Calculated properties

Q: What does HSE06 give for SrLaAgSe2S [Cmcm]?
A: The calculated E_g is 2.31 eV.